Cr2Ge4SeTe5 (C2/m)
functional: DFT (PBEsol)
average of the 6 shortest interatomic distances from the Cr site: 2.783 Å

CrZrSe4 (P2/m)
functional: r2SCAN+rVV10
average of the 6 shortest interatomic distances from the Cr site: 2.540 Å

Cr3Ge5Se2Te6 (Cm)
functional: DFT (PBEsol)
average of the 6 shortest interatomic distances from the Cr site: 2.787 Å

CrSc3N4 (P2/c)
functional: DFT (r2SCAN)
remark: not the ground state
average of the 6 shortest interatomic distances from the Cr site: 2.167 Å